r2SCAN gives a Ga atom (bonded to 4 O; 3.51 Å from the defect) at an O vacancy with one H 3.7 Å away (charge -1; as H on metal; the missing O was bonded to 1 In and 2 Ga; the metals nearest to the vacant site are In at 1.5 Å, In at 2.0 Å, In at 2.4 Å, In at 3.3 Å and Ga at 3.3 Å) in a-InGaO (In:Ga = 1:1) (remark: such values missed their lab check; a learned potential made the glass; it may ionize in a larger cell; metals trap two of the electrons, and in HSE06 such forms are almost never as stable as charge +1) a quadrupole coupling C_Q of ⁷¹Ga of 15.8 MHz and a field-gradient asymmetry η of 0.28.
r2SCAN gives N substituting for Si near the interface between HfO2 and Si(001) (1.8 Å into the Si from interface 1, the upper (001) face of Si against HfO2) (remark: one site in one model; shallow levels aren't counted; includes a wider rearrangement of the stack) a stable charge across the gap of Si of -1 e.
DD-RSH-CAM predicts that the point defect Ag_Zr in ordered Hf0.5Zr0.5O2 [P-1] (an ordered alloy) has a distance from the Ag atom to its nearest neighbour, O (charge -3) of 2.27 Å and a displacement of the Ag atom from the lattice site (charge -3) of 0.11 Å.
PBEsol on HSE06 geometries predicts that the Ti_Hf–Ca_Hf center in m-HfO2 (charge -1, spin 1/2, about C1 symmetry, nucleus: Ti with 6 O at 1.84 to 2.16 Å, part of the defect, 2.78 Å from the atom with the most spin) (remark: this charge is never the stable one) has a net spin on the atom (in its Voronoi cell) of -0.016 electrons.
HSE06 ΔSCF on r²SCAN+rVV10 geometries gives a surface O atom (bonded to 2 Al, and to Si of the adsorbate; 0.2 Å above the adsorbate-free surface's top heavy atom; one of 2 alike) beside the adsorbed product of the step SiCl3* → SiCl2* + Cl* (earlier: Si2Cl6 dissociates at its bond to SiCl3; SiCl3 = trichlorosilyl) on bare, unpassivated (0001) surface of the α polymorph of Al2O3 (coverage 0.73 per nm²) (remark: its lab check passed, but had no case like this; the product may have lower forms) a core-level O 1s binding energy (from the vacuum level of the adsorbate-free surface, calibrated to one measured line) of 537.17 eV and a core-level O 1s binding-energy shift (relative to the substrate's own line) of 1.94 eV.
r2SCAN gives an H atom (neighbours Ga at 1.63 Å (which has 4 O), Zn at 1.72 Å (4 O); nearest O at 2.42 and 2.45 Å) at an O vacancy holding two H (charge 0; as two H on metals; the missing O was bonded to 2 In, 1 Ga and 1 Zn; nearest metals Zn at 2.1 Å, Ga at 2.1 Å, In at 2.2 Å, In at 2.3 Å and In at 3.4 Å) in amorphous 5:1:3 indium-gallium-zinc oxide (remark: such values missed their lab check, which had only other elements; a learned potential made the glass) a quadrupole coupling C_Q of ²H of 0.075 MHz and a field-gradient asymmetry η of 0.27.
PBEsol on HSE06 geometries predicts that Mn on Ga's site next to interstitial H in wurtzite GaN [P63mc] (charge 0, spin 5/2, about C3v symmetry, nucleus: Ga with 4 N at 1.93 to 1.95 Å, 3.85 Å from the atom with the most spin, mean of 3 alike) (remark: the isotropic part lacks core polarization) has an isotropic ⁶⁹Ga hyperfine coupling a of -0.66 MHz and an axial ⁶⁹Ga hyperfine coupling b (A∥ = a + 2b) of 0.28 MHz.
DD-r²SCAN predicts that B on Si's site next to interstitial Mn in diamond cubic Si [Fd-3m] (net spin 5 μB at charge +1 and 4 μB at charge 0) (remark: from an extrapolated curve; such barriers missed their lab check, and real ones can be far lower) has a classical capture barrier from the configuration-coordinate curves (electron capture at charge +1) of 0.75 eV.
harmonic transition-state theory on optB88-vdW//rev-vdW-DF2 predicts that cyclo[CH(SiI3)CHCHCHCH]* + * → cyclo[CH(SiI2)CHCHCHCH]* + I* on Ni/Si-terminated NiSi(010), Miller indices referred to axes with b < a < c (remark: the same calculation in rev-vdW-DF2 missed its lab check on barriers) has a log10 of the forward rate constant in s⁻¹ (200 °C) of 8.8, a log10 of the forward rate constant in s⁻¹ (300 °C) of 9.5, a log10 of the forward rate constant in s⁻¹ (400 °C) of 10.0 and a log10 of the reaction probability per collision from the gas (300 °C) of 0.0.
RPBE//r²SCAN+rVV10 predicts that the reaction Zr(OCH3)3* + F* → Zr vacancy + ZrF(OCH3)3(g) at a top Zr atom (originally bonded to 6 F) on ZrF4 in amorphous form (1.39 nm² cell) (remark: not checked against measurements; a state may be metastable; one site of one small amorphous model) has a desorption energy of the etch product of 1.45 eV.
B2GP-PLYP-D3(BJ)//ωB97X-D3(BJ) predicts that dissociative electron attachment to gas-phase Nb(CF3)Cl4 forming CF3⁻ and NbCl4 (remark: not checked against measurements) has a thermochemical threshold energy at 0 K of -0.11 eV.
RPBE//r²SCAN+rVV10 predicts that the etch step (*Ge)2(*SiH)Ge• + SF4(g) → (*Ge)2(*SiH)GeF + SF3(g) (the dangling bond taking F from SF4) on (2×1) Si0.5Ge0.5(100) with one hydrogen atom chemisorbed on each atom of the surface dimers (1.22 nm² cell) (remark: r2SCAN+rVV10 missed its lab check on barriers; one random arrangement of the alloy; semilocal DFT tends to lower or remove radicals' barriers) has an activation barrier (from the adsorbed state) of 0.52 eV, a transition-state energy (relative to the separated reactants) of 0.57 eV, a reverse barrier (from the adsorbed products) of 0.87 eV and an overall barrier (largest rise from any state to a later one, desorption included) of 0.57 eV.
HSE06 at r²SCAN's lattice predicts that the Si_Zn–Ag_Zn center in wurtzite ZnO [P6_3mc] (charge +1, C1 symmetry) has a mean distance from Si to 4 O neighbours (for the defect's Si) of 1.652 Å.
r²SCAN+rVV10 predicts that N/F anion-codoped Pca21 ZrO2, N on 1.56% and F on 1.56% of the anion sublattice (stress-free, Zr32O62NF cell, uniform polarization reversal through the tetragonal structure) (remark: this method missed its lab check; real films switch at far lower fields) has an intrinsic coercive field from the path's steepest slope (forward) of 11.1 MV/cm and an intrinsic coercive field from the path's steepest slope (backward) of 10.4 MV/cm.
RPBE on r²SCAN geometries gives Hf diffusion by exchange with a vacancy in cubic TaC [Fm-3m] (on Ta's site, paired with a vacancy of Ta) (remark: not checked against measurements; activation energies built on it missed their lab check) a migration barrier (in all three dimensions) of 5.34 eV and a top of the highest hop in which the guest moves (above the lowest guest-vacancy pair) of 5.34 eV.
PBEsol gives hafnium atoms randomly occupying aluminum lattice sites in cubic NiAl [Pm-3m] (2.8 per 100 lattice sites, or 6% of the Al sites) a density of 6.55 g/cm³ and a volume change from the perfect crystal with as many sites (uncertain by 0.5 points or more) of 2.4 %.
HSE06 on r²SCAN geometries predicts that an O atom (bonded to 4 In; 3.34 Å from the defect) at an O vacancy (charge 0; the missing O was bonded to 3 In; nearest metals In at 1.6 Å, In at 1.9 Å, In at 2.3 Å, In at 3.3 Å and In at 3.5 Å) in a-InGaO (In:Ga = 2:1) (remark: such values missed their lab check; a learned potential made the glass) has a quadrupole coupling C_Q of ¹⁷O of 2.73 MHz.
r²SCAN+rVV10//rev-vdW-DF2 predicts that RhCl(PF3)2* dissociation into RhCl(PF3)* and PF3* on Si-precovered Rh(211) (4.5 Si/nm²) (1.78 nm² cell) (remark: the same calculation in rev-vdW-DF2 missed its lab check on clean surfaces' barriers; a bond is so stretched that an adsorbate may be little more than its pieces; it may split as it lands; no saddle, as the path falls straight to the products; the slab's lower magnetic state isn't used; further bonds break past the saddle; the top lies below the separated reactants or products) has an energy of the proposed path's top above the adsorbed reactant of -0.18 eV.
HISS predicts that the point defect Re_In in bixbyite In2O3 [Ia-3] (on the In site with 6 O neighbours at a mean 2.19 Å, net spin 1 μB at charge +3 and 2 μB at charge +2) (remark: the host also self-traps holes; from an extrapolated curve; such barriers missed their lab check, and real ones can be far lower) has a classical capture barrier from the configuration-coordinate curves (hole capture at charge +2) of 0.14 eV.
PBE0-D3(BJ)//ωB97X-D3(BJ) gives the gas-phase dissociative ionization e⁻ + SiCl3(hmds) → SiCl2(hmds) + Cl⁺ + 2 e⁻ (hmds: bis(trimethylsilyl)amido) (remark: not checked against measurements) a thermochemical threshold energy at 0 K of 17.51 eV.
r2SCAN gives an O atom (bonded to 2 Ga and 1 Zn; 3.34 Å from the defect) at interstitial H (charge +1; as a hydroxyl; nearest metals Ga at 2.5 Å, Ga at 2.5 Å, Zn at 2.9 Å, In at 3.0 Å and In at 3.9 Å) in amorphous In-Ga-Zn oxide (In:Ga:Zn = 1:2:1) (remark: not checked against measurements; a learned potential made the glass; without the cell's charged background, about 0.2 eV higher per unit of positive charge; with the core hole its sign may differ) an initial-state O 1s binding-energy shift (relative to its element's mean in the defect-free film) of -0.19 eV and an initial-state O 1s binding-energy shift (relative to the same atom without the defect) of -0.02 eV.
HSE06 ΔSCF predicts that an N atom (bonded to 4 Ga at 1.92 to 1.99 Å; 3.3 Å from the defect's centre; 3.5 Å into the GaN from the interface) at an N vacancy (charge -1; 4.4 Å into the GaN from the interface) in a stack of SiO2/GaN(1-100) (remark: atoms' shifts narrowly missed their lab check; one small model of the interface) has a core-level N 1s binding-energy shift (relative to the same atom without the defect) of -0.77 eV.
B3LYP-D4/C-PCM gives the second transition state in the aqueous acid hydrolysis of the Ge-O bond of Ge(OGeH3)(OH)2-OGeH3 (a cluster model of GeO2) by H3O⁺ (3 further explicit waters, etchant at 1 mol/L, associative path; at this point: H transfer) a Ge-O distance (bond to the leaving group) of 2.038 Å and a magnitude of the imaginary frequency of 410 cm-1.
DD-PBE0 on HSE06 geometries gives Be on C's site next to N on C's site in C [Fd-3m] (charge +1, spin 1, about C3v symmetry, nucleus: C with 4 C at 1.51 to 1.55 Å, 1.51 Å from the atom with the most spin, mean of 6 alike) an isotropic ¹³C hyperfine coupling a of -1.14 MHz, an axial ¹³C hyperfine coupling b (A∥ = a + 2b) of 2.01 MHz and a net spin on the atom (in its Voronoi cell) of 0.026 electrons.